We ran r2SCAN+U and HSE06 on trigonal Cs2UCl6 (#164) and found that its low-frequency dielectric constant is 6.9.
When holes in BiScS3 (R3c) is calculated with r2SCAN + spin-orbit coupling (remark: The undoped crystal's own electrons and holes change the coefficient by 10 μV/K or more up to 10¹⁸ per cm³ at 900 K, and the second set's often at heavier doping and lower temperature too. Those values hang on the gap, and on giving electrons and holes the same relaxation time. r2SCAN usually makes a gap too narrow. HSE06 gives these bands a gap of 1.61 eV), the Seebeck coefficient at 900 K and a carrier concentration of 1e+18 cm⁻³ is 696 μV/K, the Seebeck coefficient at 900 K and a carrier concentration of 1e+19 cm⁻³ is 526 μV/K, the Seebeck coefficient at 900 K and a carrier concentration of 1e+20 cm⁻³ is 329 μV/K and the Seebeck coefficient at 900 K and a carrier concentration of 1e+21 cm⁻³ is 142 μV/K.
We ran r2SCAN+rVV10 on orthorhombic FeTe (#67) and found that its magnetization M is 0.00 μB/atom.
When monoclinic MgGeO3 (#11) (at a temperature of 600 K) is calculated with r2SCAN+rVV10, the median heat-carrier speed in the most thermally conductive direction is 3.4 km s⁻¹ and the median lifetime of the phonons responsible for heat conduction along the easiest heat-flow direction is 3.0 ps.
We ran DFT (r2SCAN) on SrMg2Ga2N4 (Cm) and found that its maximum thickness-shear electromechanical coupling coefficient k² is 4.1 %, its maximum e_31,f of a clamped film is 0.65 C/m2 and its largest piezoelectric energy harvesting (PEH) figure of merit is 2.9 GPa.
We ran r2SCAN + spin-orbit coupling on cubic Ca6Si2NF (#225) (remark: The undoped crystal's own electrons and holes change the coefficient by 10 μV/K or more up to 10¹⁸ per cm³ at 600 K and up to 10¹⁹ at 900 K, and the second set's often at heavier doping and lower temperature too. Those values hang on the gap, and on giving electrons and holes the same relaxation time. r2SCAN usually makes a gap too narrow. HSE06 gives these bands a gap of 0.66 eV) and found that its Seebeck coefficient S of the undoped material at room temperature is -25 μV/K, its Seebeck coefficient S of the undoped material at 600 K is 45 μV/K and its Seebeck coefficient S of the undoped material at 900 K is 58 μV/K.
When orthorhombic HfGeS4 (#36) (at a temperature of 600 K) is calculated with r2SCAN+rVV10, the median phonon mean free path for heat conduction is 26 nm, the median group velocity v_g of the heat carriers is 2.3 km s⁻¹ and the median phonon scattering time for heat-carrying modes is 11 ps.
We ran DFT (r2SCAN) on tetragonal ordered Ba0.5Sr0.5F2 (#141) and found that its maximum polar-mode LO frequency ω_LO is 363 cm-1.
When cubic Mg6Ni16As7 (#225) is calculated with DFT (r2SCAN) (remark: without LO-TO splitting), the ω_max(Γ) is 306 cm-1.
We ran DFT (r2SCAN) on trigonal ZnS (#156) and found that its average Zn vibrational frequency ω_av is 151 cm-1 and its average S vibrational frequency ω_av is 277 cm-1.
When Na3Ce2(CO3)4F (P63/mmc) is calculated with r2SCAN+U (remark: has imaginary modes), the min. phonon freq. (imag. as negative) is -100 cm-1, the phonon cutoff frequency is 1564 cm-1 and the highest long-wavelength LO phonon frequency ω_LO is 1564 cm-1.
We ran r2SCAN + spin-orbit coupling on holes in NaBa4B3N6 (Im-3m) and found that its Seebeck coefficient at room temperature and a carrier concentration of 1e+18 cm⁻³ is 578 μV/K, its Seebeck coefficient at room temperature and a carrier concentration of 1e+19 cm⁻³ is 382 μV/K, its Seebeck coefficient at room temperature and a carrier concentration of 1e+20 cm⁻³ is 202 μV/K and its Seebeck coefficient at room temperature and a carrier concentration of 1e+21 cm⁻³ is 104 μV/K.